When NbMo2PtS8 (P-6m2) is calculated with DFT (LDA), the formation energy is -0.98 eV per atom.